First-principles data

compound; space group; system; theory; remark; E_surf [J/m2]
Mg2HgTe2Se; Cmc21, no. 36; (010) slab; r2SCAN+rVV10; -; 0.3
Co8Zn; I4/mmm, no. 139; (301) slab; r²SCAN; -; 2.2
WC-type ZrSe; -; (10-11) slab; r²SCAN; -; 1.4
zircon-type YVO4; -; (310) slab; r²SCAN; -; 0.8
ZrVMo; Imma, no. 74; (101) slab; r²SCAN; -; 2.5
Fe5Co24; I-43m, no. 217; (211) slab; r²SCAN; -; 2.6
YAu3Ga2; Pnma, no. 62; (100) slab; r²SCAN; -; 1.0
Y3CoO6; Cmc21, no. 36; (221) slab; r²SCAN; may be polar; 1.1
ordered Al2CSe0.5S0.5; R3m, no. 160; (11-20) slab; r²SCAN; -; 1.1
Ni2PdP; I-4; (112) surface, no spin; r²SCAN; -; 1.6
Fe2CuGe2; Pmma, no. 51; (010) slab; r²SCAN; -; 1.4
Mg2Si5N8; Cc, no. 9; (111) slab; r2SCAN+rVV10; may be polar; 2.5
Co2MnSn; Fm-3m; (110) surface; PBEsol; -; 2.0
YFe4Al8; I4/mmm, no. 139; (100) slab; r²SCAN; -; 1.6
Fe2GaAl; Pmmm; (101) surface; r²SCAN; -; 1.5
Ni2GeO4; Fd-3m, no. 227; (210) slab; r2SCAN+U; -; 1.8